r2SCAN gives a sheet of ZrBrCl (R3m) (1 layer) (remark: doubtful) an E_vac − E_CBM of 3.05 eV.
HISS predicts that the (100) surface of CdC4N2H4Cl2 (C2/m) (17.3 Å film) has an E_vac − E_CBM of 3.51 eV.
HISS predicts that the tetragonal NiSr2O3Cl (100) surface (P4/nmm) (7.6 Å film) has an E_vac − E_CBM of 4.79 eV.
HSE06 gives the monoclinic BaN3Cl (010) surface (P21/m) (4.4 Å film) an E_vac − E_CBM of 1.59 eV.
HSEsol gives the tetragonal NaCsPo (100) surface (P4/nmm) (5.4 Å film) an E_vac − E_CBM of 1.37 eV.
PBEsol predicts that the orthorhombic Hg4CdSTe4 (010) surface (Imm2) (11.3 Å film) has an E_vac − E_CBM of 4.36 eV.
HSE06+D3(BJ) gives a 2D form of trigonal Ac2SiBr2 (P-3m1) (2 layers) an E_vac − E_CBM of 4.01 eV.
In experiments on SiO2 (amorphous), the electron affinity is 0.9 eV (298 K). MVS predicts that the rutile-type silicon(IV) oxide (001) surface (9.4 Å film) has an E_vac − E_CBM of 3.29 eV.
PBEsol gives the cubic lithium magnesium nitride (110) surface (F-43m) (7.0 Å film) an E_vac − E_CBM of 2.78 eV.
HISS predicts that the (100) surface of KH2NiPO5 (Pmn21) (11.0 Å film) has an E_vac − E_CBM of 1.83 eV.
HISS predicts that a 2D form of orthorhombic scandium oxide chloride (Pmmn) (2 layers) has an E_vac − E_CBM of 3.06 eV.
PBEsol gives the (110) surface of La3CuO6 (P2/m) (9.5 Å film) an E_vac − E_CBM of 4.47 eV.
HSE06 gives the tetragonal In2CuAgTe4 (100) surface (I-42m) (12.6 Å film) an E_vac − E_CBM of 4.74 eV.
HISS gives the monoclinic ordered AlP0.6As0.4 (010) surface (Cm) (3.9 Å film) an E_vac − E_CBM of 3.48 eV.
TM gives the cubic Cs2PoI6 (111) surface (Fm-3m) (13.5 Å film) an E_vac − E_CBM of 3.99 eV.
PBEsol gives the monoclinic In2CuSe3Cl (010) surface (Cm) (10.2 Å film) an E_vac − E_CBM of 4.57 eV.
LDA gives the monoclinic ordered In0.8Al0.2N (010) surface (Cm) (6.9 Å film) an E_vac − E_CBM of 4.88 eV.
r²SCAN+D3(BJ)-ATM predicts that the orthorhombic ZnSr2PAs (110) surface (Cmc21) (12.2 Å film) has an E_vac − E_CBM of 1.68 eV.
HSE06 predicts that the trigonal Al3GaP3As (11-20) surface (P3m1) (3.9 Å film) has an E_vac − E_CBM of 3.51 eV.
PBEsol predicts that the (11-20) surface of Ca2Cu2PAs (P-6m2) (8.1 Å film) has an E_vac − E_CBM of 3.07 eV.
HLE16 predicts that the tetragonal Ra2TeF2 (101) surface (I4/mmm) (8.5 Å film) has an E_vac − E_CBM of 1.17 eV.
LDA gives the (11-20) surface of ZnSnSbBi (R3m) (4.5 Å film) an E_vac − E_CBM of 4.34 eV.
vdW-DF2 predicts that the orthorhombic Zn2MgS2Se (100) surface (Imm2) (11.7 Å film) has an E_vac − E_CBM of 3.75 eV.
As measured, HfO2 (phase not stated) has an electron affinity of 2.7 eV. HSE12s predicts that the orthorhombic hafnium(IV) oxide (100) surface (Pmn21) (8.5 Å film) has an E_vac − E_CBM of 1.74 eV.
vdW-DF-cx predicts that the orthorhombic distrontium silicate (010) surface (Fddd) (12.7 Å film) has an E_vac − E_CBM of 2.04 eV.
r2SCAN predicts that the tetragonal ordered Mg0.5Zn0.5S (110) surface (I-42d) (9.8 Å film) has an E_vac − E_CBM of 3.00 eV.
r²SCAN+SOC predicts that the tetragonal AgLuTe2 (100) surface (P-421m) (10.3 Å film) has an E_vac − E_CBM of 4.50 eV.
AM05 predicts that the orthorhombic SnCs2BrI3 (100) surface (Immm) (8.6 Å film) has an E_vac − E_CBM of 2.97 eV.
r2SCAN predicts that the (11-20) surface of MgZn4S4Te (R3m) (7.9 Å film) has an E_vac − E_CBM of 3.18 eV.
PBEsol gives the monoclinic AuTlI6 (100) surface (C2/m) (14.4 Å film) an E_vac − E_CBM of 5.28 eV.
HSE06 predicts that the monoclinic Cd2BaCs2Se4 (010) surface (C2/m) (6.7 Å film) has an E_vac − E_CBM of 2.57 eV.
HSEsol+SOC gives the monoclinic TiAl2PbO6 (001) surface (C2/c) (11.1 Å film) an E_vac − E_CBM of 3.09 eV.